Simulation summary

We ran hybrid DFT (HSE06) on CNRuTi (R-3m, No. 166) and found that its electronic DOS in a window of about ±0.2 eV centered on the Fermi energy is 0.138 states/eV per atom.